chromium pentafluoride (CrF5) [Pbcm, no. 57]
functional: r²SCAN+U+rVV10
magnetization M: 0.0 μ_B/atom

MoPt7 [I4/mmm]
functional: r2SCAN meta-GGA
magnetization M: 0.1 μ_B/atom

MgMnRu2 [P4/mmm, no. 123]
functional: r2SCAN meta-GGA
magnetization M: 0.0 μ_B/atom

C28H34CoN4O12 [P-1, no. 2]
functional: r²SCAN+rVV10
magnetization M: 0.0 μ_B/atom

CrNbSe4 [P-6m2, no. 187]
functional: r²SCAN+rVV10
magnetization M: 0.0 μ_B/atom

Ca3Pu2MoN6 [C2/m, no. 12]
functional: r2SCAN meta-GGA
magnetization M: 0.0 μ_B/atom

K2CrF5 [Pnma]
functional: r²SCAN+U
magnetization M: 0.0 μ_B/atom

CoRh5Al6 [Immm]
functional: r2SCAN meta-GGA
magnetization M: 0.0 μ_B/atom

TiAuZn4 [P6/mmm, no. 191]
functional: r2SCAN meta-GGA
magnetization M: 0.0 μ_B/atom

LiCuRu2O6 [Cm, no. 8]
functional: r2SCAN meta-GGA
magnetization M: 0.0 μ_B/atom

VCr3 [Immm]
functional: r2SCAN meta-GGA
magnetization M: 0.0 μ_B/atom

ZnNbF6 [C2/m, no. 12]
functional: r2SCAN meta-GGA
magnetization M: 0.1 μ_B/atom